DFT results

When the reaction [C4H12NSi]* + CoCp(CO)2 → [C4H12NSi]Co(C5H5)(CO)* + CO (CoCp(CO)2 = dicarbonyl(cyclopentadienyl)cobalt) at a full inhibitor layer of bis(dimethylamino)dimethylsilane (bound by SiMe2(NMe2)2 + H* → SiC4H12N* + C2H7N; 0.7 per nm²) on methylated amorphous SiO2 as a model for SiOCH, with 2.8 Si–CH3 nm⁻² and 1.4 OH nm⁻² (1.45 nm² cell, gas at 10 Pa) is calculated with transition-state theory on optB88-vdW//r2SCAN+rVV10 (remark: not checked against measurements; one patch of a glass that a learned potential made; the slab may have a lower form; with estimated vibrations), the log10 of the net rate per site in s⁻¹, ignoring competing reactions (150 °C) is -14.0, the log10 of the net rate per site in s⁻¹, ignoring competing reactions (250 °C) is -11.5 and the log10 of the net rate per site in s⁻¹, ignoring competing reactions (350 °C) is -9.8.
When the reaction HfCp(NMe2)3 → C11H22HfN3* + H* (by C-H scission; HfCp(NMe2)3 = (cyclopentadienyl)tris(dimethylamido)hafnium) at a full inhibitor layer of 2,2,6,6-tetramethyl-3,5-heptanedione (enol) (bound by Hthd → C11H19O2* + ½ H2; 1.3 per nm²) on clean (111) surface of copper (1.48 nm² cell, gas at 10 Pa) is calculated with transition-state theory on r2SCAN+rVV10 (remark: not checked against measurements; a product has no bond to the surface, and might desorb; assumes that the H is carried off; the inhibitors move aside, over an unknown barrier; with estimated vibrations), the log10 of the net rate per site in s⁻¹, ignoring competing reactions (150 °C) is -3.5, the log10 of the net rate per site in s⁻¹, ignoring competing reactions (250 °C) is -3.4 and the log10 of the net rate per site in s⁻¹, ignoring competing reactions (350 °C) is -3.2.
When the reaction Hf(NMe2)4 → Hf(NMe2)3* + NMe2* (Hf(NMe2)4 = tetrakis(dimethylamido)hafnium) at a full inhibitor layer of methanesulfonic acid (bound by MeSO3H → CH3SO3* + ½ H2; 5.7 per nm²) on clean (0001) surface of ruthenium (1.57 nm² cell, gas at 10 Pa) is calculated with transition-state theory on optB88-vdW//r2SCAN+rVV10 (remark: not checked against measurements; a structure isn't fully relaxed; an inhibitor lifts off the surface, over an unknown barrier; from a constrained structure, not a true saddle; includes a rearrangement of the surface; the final products' energy is unknown; the inhibitors move aside, over an unknown barrier; with estimated vibrations), the log10 of the net rate per site in s⁻¹, ignoring competing reactions (150 °C) is -41.8, the log10 of the net rate per site in s⁻¹, ignoring competing reactions (250 °C) is -35.1 and the log10 of the net rate per site in s⁻¹, ignoring competing reactions (350 °C) is -30.5.
When the reaction O-H* + MoO2Br2 → O-MoOBr2(OH)* on amorphous WO3 with 4.1 OH per nm² (a model of tungsten's native oxide) (1.46 nm² cell, gas at 10 Pa) is calculated with transition-state theory on optB88-vdW//r2SCAN+rVV10 (remark: r2SCAN+rVV10 missed its lab check on sticking probabilities; a lower path may exist; includes a surface proton's move; one patch of a glass that a learned potential made; the product can fall back, so it assumes a further step that takes 1 s; with estimated vibrations), the log10 of the net rate per site in s⁻¹, ignoring competing reactions (150 °C) is -6.1, the log10 of the net rate per site in s⁻¹, ignoring competing reactions (250 °C) is -7.7, the log10 of the net rate per site in s⁻¹, ignoring competing reactions (350 °C) is -8.7 and the log10 of the net rate per site in s⁻¹, ignoring competing reactions (450 °C) is -9.5.
When the reaction [C6H5N]H* + MoO2Cl2 → [C6H5N]MoO2Cl* + HCl at a full inhibitor layer of aniline (bound by aniline → C6H6N* + ½ H2; 2.6 per nm²) on clean (110) surface of molybdenum (1.54 nm² cell, gas at 10 Pa) is calculated with transition-state theory on rev-vdW-DF2//r2SCAN+rVV10 (remark: not checked against measurements; the adsorbed precursor is ionized, so this holds only at about one per cell; with estimated vibrations), the log10 of the net rate per site in s⁻¹, ignoring competing reactions (250 °C) is -7.8, the log10 of the net rate per site in s⁻¹, ignoring competing reactions (400 °C) is -6.3 and the log10 of the net rate per site in s⁻¹, ignoring competing reactions (550 °C) is -5.3.
When the reaction MoCl5 → MoCl4* + Cl* at a full inhibitor layer of trimethoxy(phenyl)silane (bound by SiPh(OMe)3 → SiC8H11O2* + CH3O*; 1.1 per nm²) on clean TiN(100) (1.78 nm² cell, gas at 10 Pa) is calculated with transition-state theory on rev-vdW-DF2//r2SCAN+rVV10 (remark: not checked against measurements; its electronic state is in doubt; the product can fall back, so it assumes a further step that takes 1 s; with estimated vibrations), the log10 of the net rate per site in s⁻¹, ignoring competing reactions (250 °C) is -3.4, the log10 of the net rate per site in s⁻¹, ignoring competing reactions (400 °C) is -2.5 and the log10 of the net rate per site in s⁻¹, ignoring competing reactions (550 °C) is -2.0.
When the reaction MoOF4 → MoOF3* + F* at a full inhibitor layer of acetic acid (bound by AcOH + NH2* → C2H3O2* + NH3; 4.3 per nm²), less one molecule per cell, on amorphous Si3N4 with 4.3 NH2 and 4.3 NH per nm² (1.16 nm² cell, gas at 10 Pa) is calculated with transition-state theory on optB88-vdW//r2SCAN+rVV10 (remark: not checked against measurements; from a constrained structure, not a true saddle; its edge-sharing tetrahedra may be unusually reactive; one patch of a glass that a learned potential made; other bonds change too; the product can fall back, so it assumes a further step that takes 1 s; the slab has a lower form; the true top may be higher; with estimated vibrations), the log10 of the net rate per site in s⁻¹, ignoring competing reactions (250 °C) is 1.1, the log10 of the net rate per site in s⁻¹, ignoring competing reactions (400 °C) is -1.7 and the log10 of the net rate per site in s⁻¹, ignoring competing reactions (550 °C) is -3.7.
We ran transition-state theory on rev-vdW-DF2//r2SCAN+rVV10 on the reaction [S]* + Hf(NMe2)4 → NMe2* + [S]Hf(NMe2)3 (Hf(NMe2)4 = tetrakis(dimethylamido)hafnium) at a full inhibitor layer of butanethiol (bound by BuSH → C4H9* + S* + ½ H2; 2.7 per nm²), less one molecule per cell, on clean (110) surface of tungsten (1.48 nm² cell, gas at 10 Pa) (remark: not checked against measurements; no saddle was found; the products lie above the transition state; with estimated vibrations) and found that its log10 of the net rate per site in s⁻¹, ignoring competing reactions (150 °C) is -34.5, its log10 of the net rate per site in s⁻¹, ignoring competing reactions (250 °C) is -27.4 and its log10 of the net rate per site in s⁻¹, ignoring competing reactions (350 °C) is -22.6.
When the reaction MoCl5 → MoCl4* + Cl* at a full inhibitor layer of phenol (bound by phenol + OH* → C6H5O* + H2O; 3.6 per nm²), less one molecule per cell, on a-Al2O3 with an OH site density of 7.2 sites/nm² (1.11 nm² cell, gas at 10 Pa) is calculated with transition-state theory on HSE06-D3(BJ)//r2SCAN+rVV10 (remark: not checked against measurements; from a constrained structure, not a true saddle; one patch of a glass that a learned potential made; the product can fall back, so it assumes a further step that takes 1 s; the slab has a lower form; with estimated vibrations), the log10 of the net rate per site in s⁻¹, ignoring competing reactions (250 °C) is -10.0, the log10 of the net rate per site in s⁻¹, ignoring competing reactions (400 °C) is -10.0 and the log10 of the net rate per site in s⁻¹, ignoring competing reactions (550 °C) is -10.7.
We ran transition-state theory on HSE06-D3(BJ)//r2SCAN+rVV10 on the reaction O-H* + Ti(NMe2)4 → O-Ti(NMe2)3* + HNMe2 (Ti(NMe2)4 = tetrakis(dimethylamido)titanium) on a-HfO2 with an OH site density of 6.7 sites/nm² (1.19 nm² cell, gas at 10 Pa) (remark: r2SCAN+rVV10 missed its lab check on sticking probabilities; includes a rearrangement of the surface; one patch of a glass that a learned potential made; other bonds change too) and found that its log10 of the net rate per site in s⁻¹, ignoring competing reactions (150 °C) is 4.2, its log10 of the net rate per site in s⁻¹, ignoring competing reactions (250 °C) is 4.2, its log10 of the net rate per site in s⁻¹, ignoring competing reactions (350 °C) is 4.1 and its log10 of the net rate per site in s⁻¹, ignoring competing reactions (450 °C) is 4.0.